CaMgPI (R3m)
functional: PET-MAD-S 1.6 (machine-learned potential)
cell volume per atom: 26.9 A^3/atom

InAuS3 (Cc), -0.75% biaxial strain in the (001) plane
functional: PET-OMAD-S (machine-learned potential)
cell volume per atom: 23.1 A^3/atom